According to RPBE ΔSCF on r²SCAN+rVV10 geometries, an O atom (bonded to C, and to Si of the surface) of intact adsorbed Mo(CO)6 on CoSi₂(111) (bare, Si-Co-Si termination) (at a coverage of 0.91/nm²) (remark: not checked against measurements; at best metastable, as a reacted form is lower) has a shift in oxygen 1s binding energy, referred to the vacuum level by adding the adsorbate-free surface's work function, from that of oxygen bonded to carbon in molybdenum hexacarbonyl vapor of -2.54 eV. According to transition-state theory on optB88-vdW//r²SCAN+rVV10, the reaction O-H* + IiPr → O* and (IiPr·H)* (IiPr = 1,3-diisopropylimidazol-2-ylidene) on a-Al₂O₃ (7.2 OH/nm²) (A = 2.22 nm², P = 10 Pa) (remark: r2SCAN+rVV10 missed its lab check on sticking probabilities; no saddle was found; one patch of a glass that a learned potential made; the path is probably at a poor site; the product can fall back, so it assumes a further step that takes 1 s; the slab has a lower form) has a log10 of the net rate per site in s⁻¹ at 150 °C, ignoring competing reactions of -1.2, a log10 of the net rate per site in s⁻¹ at 250 °C, ignoring competing reactions of -0.9, a log10 of the net rate per site in s⁻¹ at 350 °C, ignoring competing reactions of -0.7 and a log10 of the net rate per site in s⁻¹ at 450 °C, ignoring competing reactions of -0.8. According to DFT-HSE06, the Cu-vacancy pair (Cu_Zn–V_O) in wurtzite ZnO (most stable configuration of each charge state) (remark: it may have changed its form; not checked against measurements) has a ΔE_form (-2% biaxial strain, (001) plane, q = +1, EF at VBM) of 173 meV. According to r²SCAN-D4//ωB97X-D3(BJ), the reaction Si(SH)₃(g) + e⁻ → Si(SH)₂⁻(g) + SH(g) (remark: not checked against measurements) has a thermochemical reaction threshold ΔE(0 K) of 1.28 eV. At the LAK + Boltzmann transport with a constant mean free path level, Sc₃MgRu₂ in P4/mmm, no. 123 (relaxed using the r2SCAN functional) (remark: the same calculation in r2SCAN missed its lab check) shows an apparent carrier concentration from the magnitude of the mean Hall coefficient at 295 K of 1.99 ×10²² cm⁻³ and a Hall mobility at 295 K normalized to a 1 nm mean free path of 2.47 cm²/(V s). At the DFT-r2SCAN level, an O vacancy with added N near the interface of amorphous Al2O3 on amorphous InGaZnO4 (2.0 Å into the amorphous Al2O3 from interface 2) (remark: one site in one model; the glass itself may hold the carrier; its depth differs with its charge; the same calculation in HSE06 missed its lab check) shows a thermodynamic transition level ε(+2/+1) relative to the valence band maximum of amorphous InGaZnO₄ of 0.44 eV and a thermodynamic transition level ε(+1/0) relative to the valence band maximum of amorphous InGaZnO₄ of 0.92 eV. According to r²SCAN-D4//ωB97X-D3(BJ), the gas-phase dissociation AsMe2(NHMe) → AsMe2 + NHMe (remark: not checked against measurements) has a bond dissociation energy at 0 K of 2.42 eV. According to r²SCAN+rVV10, a freestanding (101)-oriented Hf₀.₅Zr₀.₅O₂ thin film 12 cation layers thick, cut from the ferroelectric orthorhombic Pca2_1 phase (spontaneous polarization along c, Hf and Zr on alternating atomic planes, 1 × 2 lateral cell, positive face gains and negative face loses 1 O²⁻ per 74 Å²) (remark: not checked against measurements) has an effective co-ordination number of cation layer 7, counting inwards from the face with positive bound polarisation charge of 6.8, an effective co-ordination number of cation layer 8, counting inwards from the face with positive bound polarisation charge of 6.8, an effective co-ordination number of cation layer 9, counting inwards from the face with positive bound polarisation charge of 6.8, an effective co-ordination number of cation layer 10, counting inwards from the face with positive bound polarisation charge of 6.7, an effective co-ordination number of cation layer 11, counting inwards from the face with positive bound polarisation charge of 6.2 and an effective co-ordination number of cation layer 12, counting inwards from the face with positive bound polarisation charge of 5.0. At the ωB97M-V/C-PCM//B3LYP-D4 level, OH⁻ attack on Si(GeH₃)₂(OH)–H (molecular model of SiGe) in water with rupture of the Si–H bond (3 additional explicit water molecules, 1 M etchant, associative mechanism) (remark: this method missed its lab check; in ωB97M-V/SMD it lies below a neighboring minimum, so is no barrier from that side) shows a free energy of the H-transfer transition state TS3 relative to the isolated reactants at 25 °C of 15.8 kJ mol⁻¹. According to PBEsol on rescaled r²SCAN geometries, a freestanding 0.84 nm thick membrane with (111) surface orientation, made of PtAl in P2₁3, no. 198 (asymmetric slab of 12 atomic layers, Pt-terminated top surface cut 0.87 Å above the next Al layer) (remark: this method missed its lab check on elements' work functions) has an average work function of the top and bottom surfaces of 4.72 eV. According to rev-vdW-DF2 on r²SCAN+rVV10 geometries, lone yttrium adatom on suspended monolayer 1H-MoS₂ with one oxygen dopant replacing an S atom of the upper face (remark: the same calculation in r2SCAN+rVV10 missed its lab check) has an adsorption energy at the most stable site, relative to the isolated atom (positive = bound) of 3.80 eV, a saddle-point energy for passing through, measured from the free-atom limit of 1.11 eV, a lowest-energy-site energy with respect to an adatom on the pristine monolayer of -1.27 eV and an energy of the penetration transition state referenced to the adatom on the pristine sheet of 3.65 eV. At the rev-vdW-DF2 on r²SCAN+rVV10 geometries level, one Pt atom on free-standing pristine monolayer h-BN, at 4% biaxial tension (remark: not checked against measurements) shows a through-sheet diffusion barrier from where the atom lands of 4.73 eV. At the B2GP-PLYP-D3(BJ)//ωB97X-D3(BJ) level, the gas-phase dissociative electron attachment e⁻ + SiCl(NHMe) → SiCl⁻ + NHMe (remark: not checked against measurements) shows a thermochemical reaction threshold ΔE(0 K) of 3.11 eV. At the binary-encounter-Bethe (BEB) theory on Hartree-Fock orbitals with an ωB97M-V threshold level, gaseous Ge(CF3) (name: (trifluoromethyl)germanium) (remark: not checked against measurements) shows a total electron ionization (EI) cross-section maximum of 7.45 Å² and an energy of the electron-impact ionisation cross-section maximum of 92 eV. According to ωB97M-V//ωB97X-D3(BJ), the gas-phase ion-pair formation e⁻ + CH3CF=CH2 → CH2=CF⁻ + CH3⁺ + e⁻ (parent molecule: 2-fluoropropene) (remark: not checked against measurements) has a thermochemical reaction threshold ΔE(0 K) of 12.75 eV. At the LAK on r²SCAN geometries level, an O atom (bonded to 1 In and 2 Ga; to 2 In and 2 Ga without the defect; 2.76 Å from the defect) at an O vacancy holding one H (charge -1; as H on metal; the missing O was bonded to 2 In and 1 Ga; nearest metals Ga at 1.7 Å, In at 2.3 Å, In at 2.4 Å, Ga at 3.1 Å and In at 3.2 Å) in amorphous indium gallium oxide with an atomic In:Ga ratio of 1:1 (remark: such values missed their lab check; a learned potential made the glass; metals trap two of the electrons, and in HSE06 such forms are almost never as stable as charge +1) shows a ¹⁷O quadrupolar coupling constant C_Q of 4.73 MHz.